Simulation summary

formula	symmetry	system	functional	remark	ionization potential [eV]
cubic GeTe(100) surface	#225	12.0 Å thin film	LDA	doubtful: the cell's symmetry or starting geometry may have kept it from a lower structure	4.46